Calculated properties

GeNa2S4Zn (space group I-4) by r2SCAN+rVV10 -> atomic volume 22.2 A^3/atom
orthorhombic LaInO3 (space group Pnma) by r2SCAN+rVV10 -> net magnetization 0.00 Bohr magnetons per atom
Ge3La2Rh (space group P6/mmm) by r²SCAN -> K0 88 GPa
BiO(CH4N2)(CH4PO3N2)(CH5PO3N2)2(OH)2 (space group P1), gap: HSE06, wavelength: 589, thickness: 500 by r2SCAN with independent particles and HSE06's gap -> variation of the optical absorption onset with polarisation 0.33 eV, α at λ = 589 nm 0.00 per μm, photovoltaic efficiency limit for an absorber thickness of 500 nm 0.2 %, high-frequency dielectric constant ε∞ in the independent-particle approximation 2.87, Abbe value 25.1
O3Sn2Sr (space group Pnma) by DD-r2SCANH with spin-orbit coupling -> Eg^dir − Eg (DD-r2SCANH) 0.34 eV
GaHf4N2 (space group Cmcm) by GGA-PBEsol -> net magnetization 0.00 Bohr magnetons per atom
BaO6Ta2 (space group P-31m) by r2SCANh -> net magnetization 0.00 Bohr magnetons per atom
Sc2NiSi (space group P21/m) by r²SCAN -> ΔHf -0.70 eV per atom
Cl2F2Na2Zn (space group I4/mmm) by r2SCAN+rVV10 -> density ρ 3.17 g/cc, formation energy with respect to competing phases 30 meV/atom, E_coh per atom 3.52 eV per atom
Ca3Ni14Si (space group Cmmm) by r²SCAN -> atomic volume 13.4 A^3/atom
orthorhombic InS (space group Pnnm), (101) surface by band alignment in G0W0 (on r2SCAN's bands) -> G0W0 ionization potential 5.90 eV, E_vac − E_CBM (G_0W_0) 4.23 eV, height of the G0W0 conduction band minimum above the proton reduction level at pH 7 -0.20 eV, G0W0 driving force for oxygen evolution at pH 7 0.65 eV, lesser of the water reduction and oxidation margins at pH 7 from G_0W_0 band edges of the most stable face -0.20 eV
Bi3InTe4 (space group R-3m) by r2SCAN+rVV10 -> ΔHf -0.25 eV per atom
C2TiV2 (space group R-3m) by r²SCAN -> shear elastic modulus 140 GPa, tensile modulus 351 GPa
Ag2C2O6Zn (space group R-3), Tl substituting for Zn (TlZn) by the study of a defect (r2SCAN, against HSE06's band edges) -> mid-gap defect formation energy in the most favourable chemical-potential limit 0.72 eV
BPSi2 (space group I212121) by r²SCAN -> calculated energy gap 0.29 eV
CdLi4O3 (space group R-3m) by r²SCAN -> position of the hole polaron level relative to the valence band edge 1.28 eV, EST (hole) 0.409 eV
AgSeTl (space group Pnma) by r2SCAN+rVV10 -> density ρ 8.96 g/cc, formation energy with respect to competing phases -16 meV/atom, E_coh per atom 3.03 eV per atom; vs measured: density 8.93 g/cm³ (TiNiSi type, X-ray diffraction)
zinc-blende HgTe by r2SCAN+rVV10 -> ΔHf -0.17 eV per atom; vs measured: formation enthalpy -7.6 kcal/mol (298 K)
Co7Er3Mn2 (space group R-3m), (11-26) surface by r²SCAN -> E_surf 1.82 J m⁻²
Ag2InMg (space group Fm-3m) by r²SCAN -> K0 80 GPa
Ni5Rh4 (space group I4/mmm), (3 0 1) surface by r²SCAN -> vacuum work function 4.94 eV
Mg2ZnS3 (space group Fdd2) by r²SCAN -> net magnetization 0.00 Bohr magnetons per atom
HfN2Zn (space group P3m1), neutral vacant N site (VN) by r²SCAN -> net magnetic moment of the vacancy supercell relative to the pristine supercell 0.00 Bohr magnetons
Gd2Hg (space group Pnma) by r2SCAN+rVV10 -> net magnetization 0.00 Bohr magnetons per atom
ClOV (space group Pmmn) by r²SCAN -> density ρ 3.34 g/cc, formation energy with respect to competing phases -12 meV/atom, E_coh per atom 5.16 eV per atom; vs measured: density 3.45 g/cm³ (X-ray density)
Ba2O5Y2 (space group C2/m), W substituting for Y (WY) by the study of a defect in HSE06 (with r2SCAN's lattice and size correction) -> HSE06 ionization energy of the deepest defect level, measured from the nearer band edge 1.89 eV
Y15Ag16RhSe32 (space group P1), (010) surface by r²SCAN -> E_surf 0.53 J m⁻²
Al3NZr5 (space group P63/mcm) by GGA-PBEsol -> ΔHf -0.77 eV per atom
Gd4O12Zr3 (space group P-1), (1 1 1) surface, on: anion by r²SCAN -> E_ads(H) on an anion 0.98 eV
AlNiTb (space group P-62m), (21-31) surface, without spin polarization by r²SCAN -> E_surf 1.51 J m⁻²
Ga16Al16BiAs31 (space group Fmm2) by HSEsol -> calculated energy gap 1.70 eV
Hf6CN2 (space group P-31m), (10-10) surface by GGA-PBEsol -> vacuum work function 3.23 eV